Calculations on an unsupported 8-cation-layer (101) slab cleaved from ferroelectric o-ZrO2 (Pca21) (polar axis c, at +3% biaxial strain, bare) with HSE06 on r2SCAN+rVV10 geometries (remark: not checked against measurements) yield an energy of the equally strained crystal that it was cut from relative to the bulk monoclinic (P21/c) phase without strain of 126.2 meV per cation.
With HSE06 on r2SCAN+rVV10 geometries, we obtain for a free-standing (100) film of 6 cation layers cut from non-polar orthorhombic (Pbcn) Hf0.5Zr0.5O2 (indexed on a 4.9 × 5.7 × 5.2 Å cell, Hf and Zr in alternate planes, at -1.5% biaxial strain, bare) (remark: not checked against measurements) an energy of the equally strained crystal that it was cut from relative to the bulk monoclinic (P21/c) phase without strain of 98.9 meV per cation.
Calculations on an unsupported 5-cation-layer (111) slab cleaved from ferroelectric o-HfO2 (Pca21) (polar axis c, at +1.5% biaxial strain, bare) with r2SCAN on r2SCAN+rVV10 geometries (remark: not checked against measurements) yield an energy of the equally strained crystal that it was cut from relative to the bulk monoclinic (P21/c) phase without strain of 73.8 meV per cation and a vacuum level at the polarization's positive face minus that at its negative face of -1.82 eV.